formula, symmetry, case, method, remark, result
ZrO2 in the monoclinic P21/c phase with cation-site fractions of 6.25% Al and 3.12% Ce and a compensating O-site vacancy fraction of 1.56%, -, "zero pressure, one Zr29Al2CeO63 SQS", DFT-LDA, not checked against measurements, relative energy with respect to the ferroelectric Pca2_1 phase -30.1 meV per formula unit
CNH2* dissociation into NH2* and C* on Rh(111) with 4.0 preadsorbed C atoms per nm², -, surface cell area 1.01 nm², harmonic transition-state theory on RPBE//rev-vdW-DF2, "the layer rearranges into a higher form than its reference, and a lower one may exist", "log10(k1/s⁻¹), forward step, T = 200 °C -9.4; log10(k1/s⁻¹), forward step, T = 300 °C -5.6; log10(k1/s⁻¹), forward step, T = 400 °C -2.9; log10 of the reverse rate constant in s⁻¹ at 300 °C, per site at unit coverages 4.9"
protolytic equilibrium [Ir(OH)3(H2O)3] ⇌ [Ir(OH)4(H2O)2]⁻ + H⁺ in aqueous medium, -, -, PBE0-D3(BJ)/SMD//B3LYP-D4 with 12 explicit outer waters, the same calculation in ωB97M-V/SMD missed its lab check; the method's mean absolute error on like measurements is 2.2 log units, −log Ka at 25 °C 8.9
W on Ga's site with added H near the interface of amorphous Al2O3 on amorphous InGa3Zn2O8, -, 0.6 Å into the amorphous InGa3Zn2O8 from interface 1, HISS, one site in one model; a metastable level in HSE06; the glass itself may hold the carrier; the same calculation in HSE06 missed its lab check, (+2/+1) charge transition level above the a-InGa3Zn2O8 VBM 3.78 eV
SiCH3* → CH3* + Si* on Ni(111), -, -, RPBE//rev-vdW-DF2, -, activation energy from the adsorbed reactant 1.63 eV
SiSiSi* on Ru(10-15), -, -, optB88-vdW//rev-vdW-DF2, "the same calculation in rev-vdW-DF2 missed its lab check; an adsorbate's atoms are at most weakly bonded to each other; some starts fell apart, so it may be short-lived", formation energy relative to SiH4(g) and H2(g) -5.88 eV
the reaction Zn(C2H5)* + WCl5* → Zn(C2H5)Cl* + WCl4* on W(110), -, -, RPBE//rev-vdW-DF2, "close to its periodic image, so may depend on the cell's size; only an estimate, as no saddle converged; a reactant or product has no intact minimum", "ETS − EIS, with the reactants adsorbed separately as the initial state 1.11 eV"
perovskite GdScO3, -, "(001) film at -1% biaxial strain, space group P21/m, pseudocubic axes a ≤ b, single domain at 0 K and fixed strain", DFT-LDA, not checked against measurements, orientationally averaged static dielectric constant 23.7; static relative permittivity along the film normal 24.6; a-axis static dielectric constant 21.2; zero-frequency dielectric constant for E ∥ b 25.4; static dielectric tensor component εcc 24.5
gas-phase dissociative electron attachment e⁻ + Si(nPr)(OMe) → Si(OMe)⁻ + nPr, -, -, ωB97M-V//ωB97X-D3(BJ), not checked against measurements, reaction threshold energy from thermochemistry at 0 K 2.67 eV
wurtzite AlN with Hf on 12.5% of the cation sites and compensating vacancies on 4.17% of the cation sites, -, "stress-free, one quasi-random Al40Hf6N48 cell, single domain", r²SCAN+rVV10, this method missed its lab check, "d33 12.9 pm/V; d31 -4.3 pm/V; d15 -2.3 pm/V; d33,f with in-plane substrate clamping, along c 9.20 pm/V"
amorphous InGaZnO4, -, "O atom (bonded to 3 In and 1 Ga; 3.29 Å from the defect) at interstitial H (charge -1; as H on metal; nearest metals Zn at 1.7 Å, In at 1.9 Å, Zn at 2.4 Å, In at 3.1 Å and Ga at 3.5 Å)", r²SCAN, "such values missed their lab check; a learned potential made the glass; usually not the lowest form at this charge; the sign means little, as η is near 1", ¹⁷O quadrupolar coupling constant C_Q -2.24 MHz; η (EFG) 0.98
the aqueous cleavage of the Si-Si bond of SiH2(SiH3)-SiH3 (a cluster model of silicon) by HF with H3O⁺, -, "3 further explicit waters, etchant at 1 mol/L, its parts already together, direct path with no adduct", r²SCAN-D4/SMD//B3LYP-D4, this method missed its lab check, "G(reactant complex) − G(separated reactants) at 25 °C 33.7 kJ mol⁻¹; ΔGTS vs. isolated reactants (Si–F formation + Si–Si scission + 3 H transfers, T = 25 °C) 138.8 kJ mol⁻¹; relative Gibbs energy of the post-reaction complex (25 °C, separated reactants as zero) -29.4 kJ mol⁻¹"
the Si adatom on Si/Ta-terminated CuAl2-type Ta2Si(101), -, "ideal cut, lowest-energy termination", PBEsol + transition-state theory with r²SCAN vibrations, the same calculation in r2SCAN missed its lab check on pure metals' adatoms; this ideal face wouldn't be stable in equilibrium; the path runs obliquely to this direction, log10 of the [-1-11]-direction defect diffusion coefficient in cm²/s at 300 °C -20.6
an adlayer of CH3O on Ir(111), -, 1.03 nm² cell, rev-vdW-DF2, -, "adsorbate formation energy, averaged over all adsorbates at 8.7/nm², with respect to CH4(g), H2O(g) and H2(g) 1.29 eV; adsorbate formation energy, averaged over all adsorbates at 9.7/nm², with respect to CH4(g), H2O(g) and H2(g) 1.43 eV; adsorbate formation energy, averaged over all adsorbates at 10.7/nm², with respect to CH4(g), H2O(g) and H2(g) 1.57 eV"
Se–H bond in gas-phase SeH, -, -, ωB97M-V//ωB97X-D3(BJ), not checked against measurements, bond dissociation energy at 0 K 3.20 eV
zinc-blende GaAs, F-43m, "B on Ga's site, neutral, 1e20 defects/cm³", HSE06 (partly with r²SCAN force constants) + T-matrix and Boltzmann transport, the same calculation in r2SCAN missed its lab check, κ_lat at room temperature with the defects modeled as pure mass disorder 38.0 W/m-K; κ_lat at room temperature with the defect modeled as a pure force-constant perturbation 36.3 W/m-K